Simulation summary

formula; space group; theory; remark; magnetic moment [μB per atom]
rhombohedral CoSe; R3m; r2SCAN; -; 0.00
Zr2MoBCN; Cmcm; r2SCAN; -; 0.00
1T-VS2; P-3m1; r2SCAN; the magnetic order is undecided; 0.33
Ca2Pd2Sb; Immm; r2SCAN; -; 0.00